RbPaN2 in R-3m, #166 by the relaxation of a second structure type (r²SCAN) → theoretical chalcopyrite-phase band gap Eg with the functional used 0.46 eV